First-principles data

At the DFT (PBEsol) level, the (10-10) surface of Sc2Zn3Al in P63/mmc (4.5 Å film) shows a calculated energy gap of 0.00 eV. According to DFT (r2SCAN), a (1 1 0)-oriented half-Heusler ZrRuSb surface (6.6 Å thick film) has a calculated energy gap of 0.00 eV. At the hybrid DFT (HSE06) level, the (110) surface of LiZrRhPb in F-43m (9.2 Å film) shows a calculated energy gap of 0.22 eV. According to HISS, Mg2CdZn2Se5 in No. 44 has a calculated energy gap of 2.80 eV. At the hybrid DFT (HSE06) level, Ti2SnN in No. 160 shows a calculated energy gap of 0.00 eV. According to HSE06+D3, HfPt2S3Se3 in No. 8 has a calculated energy gap of 1.42 eV. At the hybrid DFT (HSE06) level, a (1 1 1)-oriented La6In2N surface in No. 225 (17.5 Å thick film) shows a calculated energy gap of 0.00 eV. At the DFT (LDA) level, GaSF in No. 156 shows a calculated energy gap of 2.91 eV. According to HISS+SOC, the (110) surface of CaMgLaAg in P4mm (10.6 Å film) has a calculated energy gap of 0.00 eV. According to PBEsol+DMFT, a (1 1 0)-oriented TiVCoAl surface in No. 216 (4.2 Å thick film) has a calculated energy gap of 0.00 eV. In experiments on bulk In0.5Ga0.5Sb (alloy, F-43m), the band gap is 0.34 eV. According to HSEsol, a (1 0 0)-oriented ordered In0.5Ga0.5Sb surface in No. 31 (11.1 Å thick film) has a calculated energy gap of 1.03 eV. At the HISS level, a (1 0 0)-oriented Sr2NiO3Cl surface in No. 129 (5.7 Å thick film) shows a calculated energy gap of 0.00 eV. At the hybrid DFT (HSE06) level, Sn4SeS3Te4 in No. 8 shows a calculated energy gap of 0.00 eV. Measurements on RhAs (Pnma) find a band gap of 0 eV (B31, a metal, no gap). At the TM level, RhAs in Pnma shows a calculated energy gap of 0.00 eV. At the HISS+SOC level, Ta2VMo3 in No. 123 shows a calculated energy gap of 0.00 eV. According to hybrid DFT (HSE06), a (11-20)-oriented HfZr2S6 surface in No. 164 (4.7 Å thick film) (remark: doubtful: the cells may differ in a second way, such as a distortion that only some of them made, so their differences needn't come from the stated change) has a calculated energy gap of 1.11 eV. According to HISS+SOC, SrLaAgSe3 in No. 11 has a calculated energy gap of 2.24 eV. At the LDA (VWN) level, PbBi2S4 in No. 166 shows a calculated energy gap of 0.70 eV. According to hybrid DFT (HSE06), TiNiAl5 in No. 8 has a calculated energy gap of 0.00 eV. According to DFT (PBEsol), the (110) surface of Hg2SeTe in I-42d (4.5 Å film) has a calculated energy gap of 1.23 eV. According to DD-RSH-CAM, PdTeO3 in No. 12 has a calculated energy gap of 3.02 eV. At the r²SCAN+D3(BJ) level, BiInTe3 in Cm shows a calculated energy gap of 0.32 eV. At the HISS level, the (110) surface of Co3CuAl2 in P4mm (5.9 Å film) shows a calculated energy gap of 0.00 eV. According to HSE12s, InPS2Se2 in No. 5 has a calculated energy gap of 2.66 eV.